First-principles data

We ran r2SCAN on rhombohedral In-Sn compound In2Sn (space group R-3m, no. 166) and found that its interband ε2 (0.5 eV) is 56, its interband ε2 (0.75 eV) is 70, its interband ε2 (1 eV) is 91, its interband ε2 (1.25 eV) is 49, its interband ε2 (1.5 eV) is 43 and its interband ε2 (2 eV) is 26.